* ZrTiSi2, (100) film, about 10 Å thick (on the ordered crystal's own axes), with Nb for the outermost Zr: DFT-r2SCAN density of states within about 0.2 eV of the Fermi level 0.518 states/eV per atom
* HfZrSi2 (Pmc21), (010) surface, 5.2 Å film: DFT-PBE density of states within about 0.2 eV of the Fermi level 0.984 states/eV per atom
* CsMn2P2 (I4/mmm), (101) surface plane, 7.3 Å film: DFT (LDA) density of states within about 0.2 eV of the Fermi level 0.529 states/eV per atom, spin polarisation near the Fermi level -47.94 %, largest spin moment on one atom 2.988 μB
* ScAg2, (001)-oriented slab, about 14 Å thick, with Zn for the outermost Ag: PW91 density of states within about 0.2 eV of the Fermi level 0.751 states/eV per atom
* MnNi2, (110)-oriented slab, about 8 Å thick, with Li for the outermost Ni: DFT-PBEsol density of states within about 0.2 eV of the Fermi level 0.709 states/eV per atom, spin polarisation near the Fermi level -38.84 %, largest spin moment on one atom 3.498 μB
* beta-MoGe2 (I4/mmm), (110) surface plane, 7.1 Å film: DFT-PBEsol density of states within about 0.2 eV of the Fermi level 0.772 states/eV per atom
* HfZrTiN3 (Imm2): DFT-PBEsol density of states within about 0.2 eV of the Fermi level 0.379 states/eV per atom
* TiWC2 (R-3m), (11-20) surface plane, 9.1 Å film: DFT-PBE density of states within about 0.2 eV of the Fermi level 0.369 states/eV per atom
* YPd2Sb2 (P4/nmm), (100) surface plane, 6.7 Å film: DFT-PBEsol density of states within about 0.2 eV of the Fermi level 0.395 states/eV per atom
* CoPdGeSi (P4mm): DFT-PBE (remark: doubtful) density of states within about 0.2 eV of the Fermi level 0.520 states/eV per atom
* SrCu2Sb2 (P4/nmm), (100) surface plane, 4.5 Å film: DFT-r2SCAN (remark: doubtful) density of states within about 0.2 eV of the Fermi level 0.359 states/eV per atom
* anti-CdI2-type Ti2O (P-3m1), (11-20) surface, 7.4 Å film: DFT (LDA) density of states within about 0.2 eV of the Fermi level 0.939 states/eV per atom
* TiGeSi (Fdd2), (100) surface, 4.9 Å film: DFT-PBE density of states within about 0.2 eV of the Fermi level 0.511 states/eV per atom
* RuCuAl4 (R-3m), (11-20) surface plane, 4.1 Å film: DFT-r2SCAN density of states within about 0.2 eV of the Fermi level 0.738 states/eV per atom
* ZrAgZnC2 (I-4m2), (100) surface plane, 4.1 Å film: DFT-PBE density of states within about 0.2 eV of the Fermi level 0.562 states/eV per atom
* CoNiCu (I4mm): DFT-PBE density of states within about 0.2 eV of the Fermi level 0.844 states/eV per atom, mean Fermi velocity 3.337 10⁵ m/s, spin polarisation near the Fermi level -63.39 %, largest spin moment on one atom 1.664 μB
* ThCr2Si2-type BaRu2As2, (101) surface plane, 11.8 Å film: DFT (LDA) density of states within about 0.2 eV of the Fermi level 0.673 states/eV per atom
* YSc5N6 (Cmmm), (010) surface plane, 13.6 Å film: DFT-PBEsol density of states within about 0.2 eV of the Fermi level 0.021 states/eV per atom
* ordered Ta0.25Nb0.75S2 (Cmmm), (100) surface plane, 12.7 Å film: DFT-r2SCAN density of states within about 0.2 eV of the Fermi level 0.612 states/eV per atom
* W (Im-3m), (110) surface plane, 20.1 Å film: WC density of states within about 0.2 eV of the Fermi level 0.582 states/eV per atom
* GeSb2Se4 (R-3m): DFT-r2SCAN (remark: doubtful) density of states within about 0.2 eV of the Fermi level 0.335 states/eV per atom
* Ti2CN (Pmmn), (010) surface plane, 4.2 Å film: DFT-r2SCAN density of states within about 0.2 eV of the Fermi level 0.382 states/eV per atom
* VNi2, (001)-oriented slab, about 8 Å thick: DFT-PBEsol density of states within about 0.2 eV of the Fermi level 1.424 states/eV per atom
* Ti2Ag (I4/mmm), (001) surface, 6.0 Å film: DFT (LDA) density of states within about 0.2 eV of the Fermi level 2.094 states/eV per atom
* Sr2CuO2I2 (I4/mmm), two-dimensional structure, 1 layer: DFT (LDA) (remark: doubtful) density of states within about 0.2 eV of the Fermi level 0.173 states/eV per atom
* ThCr2Si2-type BaFe2As2, (100) surface plane, 11.7 Å film: r²SCAN+rVV10 (remark: doubtful) density of states within about 0.2 eV of the Fermi level 0.894 states/eV per atom
* Ru2NiAl3 (Cmmm), (100) surface plane, 4.1 Å film: DFT-PBE density of states within about 0.2 eV of the Fermi level 0.954 states/eV per atom
* ordered Ta0.25Nb0.75Ru, (010)-oriented slab, about 12 Å thick (on the ordered crystal's own axes): DFT-r2SCAN density of states within about 0.2 eV of the Fermi level 0.809 states/eV per atom
* Al2Cu (C2/m), (100) surface plane, 11.9 Å film: DFT-PBEsol density of states within about 0.2 eV of the Fermi level 0.319 states/eV per atom
* full-Heusler MnCo2Si, (110) surface plane, 5.9 Å film: DFT-PBEsol density of states within about 0.2 eV of the Fermi level 0.843 states/eV per atom, spin polarisation near the Fermi level 12.17 %, largest spin moment on one atom 3.315 μB
* CaGa2 (P63/mmc), (10-10) surface, 15.3 Å film: DFT (LDA) density of states within about 0.2 eV of the Fermi level 0.495 states/eV per atom
* PdNiGe2 (Pmc2_1), (010) surface plane, 6.0 Å film: DFT-r2SCAN density of states within about 0.2 eV of the Fermi level 0.507 states/eV per atom